According to DFT (r2SCAN), CaMgSn (P4/nmm, tetragonal) (evaluated at temperature T = 600 K) has a cubic anharmonic force as a percentage of the harmonic force at classical thermal displacements of 26, a four-phonon scattering as a percentage of all scattering of heat-carrying phonons of 13 and a tunnelling contribution as a percentage of thermal conductivity of 4. At the DFT (r2SCAN) level, NaCl shows a highest polar LO phonon frequency of 262 cm⁻¹. In experiments on it, the zone-centre LO phonon is 260 cm⁻¹ (NaCl structure, 298 K, IR reflectivity analysis). At the DFT (r2SCAN) level, Sr2Pd2In (C2/c, monoclinic) shows a vibrational Helmholtz free energy at 50 K of 17 meV atom⁻¹, a vibrational Helmholtz free energy at 100 K of 10 meV atom⁻¹, a vibrational Helmholtz free energy at 200 K of -19 meV atom⁻¹, a vibrational Helmholtz free energy at 298 K of -60 meV atom⁻¹, a vibrational Helmholtz free energy at 600 K of -230 meV atom⁻¹ and a vibrational Helmholtz free energy at 1000 K of -515 meV atom⁻¹. According to DFT (r2SCAN), AgSc(SeO4)2 (C2/m, monoclinic) has an average on-site harmonic force constant for silver of 44 N/m, an average on-site harmonic force constant for scandium of 237 N/m, an average on-site harmonic force constant for selenium of 931 N/m and an average on-site harmonic force constant for oxygen of 262 N/m.